Calculated properties

Crystal, Method, Remark, Result
reaction Zr(CH3O)(MeCp)(CH3)* → Zr(CH3O)(MeCp)* + CH3* on Si-terminated ZrSi2(021) (axes c < a < b), rev-vdW-DF2, DFT didn't follow the whole path, "Zr–C distance in the transition state, breaking bond 2.69 angstrom; imaginary frequency of the transition state (magnitude, rigid slab) 64 cm-1; net charge on the adsorbate at the saddle point (Bader partitioning) -0.08 e; change in forward activation energy on including zero-point energy 0.02 eV"
Zr(CH3)Cl3* + H* → ZrCl3* + CH4* step on Al-terminated ZrAl3(110) with the D0₂₃ structure, rev-vdW-DF2, -, "Zr–C distance in the transition state, breaking bond 2.43 angstrom; C···H distance in the TS geometry (bond making) 1.47 angstrom; imaginary frequency of the transition state (magnitude, rigid slab) 1004 cm-1; net charge on the adsorbate at the saddle point (Bader partitioning) -1.39 e; change in forward activation energy on including zero-point energy 0.00 eV"